[DFT-PBE] Ca3 Cu2 Ni1 Sn3 in Imm2, #44: lattice parameter a = 4.580 Å, unit-cell parameter b = 22.09 Å, lattice constant c = 7.883 Å
[GFN1-xTB (tight binding)] As2 Ga3 P1 in I4̄m2, #119: mean atomic volume = 23.5 Å³ per atom
[DFT-PBEsol] F2 Hg1 in P4₂/mnm, #136: lowest zone-centre optic mode frequency (negative when imaginary) = 37.07 cm⁻¹
[DFT (r2SCAN)] Hf3 P4 in I4̄3d, #220: crystallographic density D_x = 9.187 g/cc, average distance from each atom to its closest neighbor = 2.657 Å, lattice parameter a = 7.812 Å, average distance from the P site to its 9 nearest neighbors = 2.787 Å
[MACE-MPA-0 (machine-learned potential)] C1 Cr2 Fe2 in P4/mmm, #123, -1% uniaxial strain along [001]: mean atomic volume = 10.6 Å³ per atom
[DFT-PBEsol] Ge2 Ir1 Pt3 Si2 in Pm, #6, +1.5% biaxial strain in the (010) plane: mean atomic volume = 15.4 Å³ per atom
[RPBE] Co4 Fe7 Ni3 in P4/mmm, #123: computed band gap = 0.00 eV
[LAK] Co1 F4 Pd1 in Cmmm, #65 (remark: doubtful: it includes the strain energy of another functional's geometry): formation enthalpy = -1.90 eV per atom
[DFT-PBEsol] Hf1 Mo1 N2 in P3m1, #156, -2.4% biaxial strain in the (0001) plane, other dimensions held: density of states within about 0.4 eV of the Fermi energy = 0.329 states/eV per atom, energy difference ΔE with respect to the unstrained lattice = 28.20 meV per atom, mean in-plane stress (negative in compression) = -18.38 GPa
[PET-OMat-S (machine-learned potential)] Ni1 O6 Ti2 Zn1 in R3, #146 (remark: without LO-TO splitting): highest phonon wavenumber at q = 0 (without LO–TO splitting) = 676 cm⁻¹
[RPBE] Au3 Li1 in Pm3̄m, #221: formation enthalpy = -0.36 eV per atom
[LAK] Al2 Fe1 La1 O6 in P4/mmm, #123 (remark: not the ground state): density of states within about 0.2 eV of the Fermi energy = 0.074 states/eV per atom, spin polarization near the Fermi level = -99.85 %, largest on-site spin moment = 3.989 Bohr magnetons
[PW91] ordered SnZr₀.₅Ti₀.₅O₃ in Fm3̄m, #225: computed band gap = 1.82 eV
[PET-OMat-S+D3(BJ) (machine-learned potential)] B2 S6 Sc1 Y1 in R3̄, #148: elastic stiffness constant C44 = 30.25 GPa, Poisson's ratio from the Hill-averaged bulk and shear moduli = 0.333, longitudinal wave velocity of the polycrystalline aggregate = 6.234 km/s, polycrystalline transverse sound velocity = 3.120 km/s, Debye temperature Θ_D from the average sound velocity = 383.3 K
[DFT (r2SCAN)] Al4 C4 Zr1 in P3̄m1, #164 (remark: doubtful: it includes the strain energy of another functional's geometry): formation enthalpy = -0.44 eV per atom
[DFT-PBE] YScSi2O7 in C2, -1% biaxial strain in the (001) plane: longest Sc bond length in the first coordination shell = 2.167 Å, lattice strain perpendicular to the (001) planes = 1.043 %